* VRu3 (P63/mmc): DFT (r2SCAN) net magnetization 0.08 Bohr magnetons per atom